DFT results

low-density a-InGaZnO4 (5.24 g/cm³) with interstitial H by DD-PBE0 (remark: a learned potential made the glass; the activation energy is too high, to judge by measurements) => σ(Em) for long-range migration from the deepest site, over samples, q = +1 0.14 eV
H interstitial in 3:1:2 (In:Ga:Zn) amorphous In-Ga-Zn oxide by r2SCAN meta-GGA (remark: a learned potential made the glass; the activation energy is too high, to judge by measurements) => σ(Em) for long-range migration from the deepest site, over samples, q = +1 0.15 eV
vacant O site in amorphous Ga–Zn oxide (Ga:Zn = 1:5) by HISS (remark: a learned potential made the glass; not checked against measurements) => σ(Em) for long-range migration from the deepest site, over samples, q = +2 0.07 eV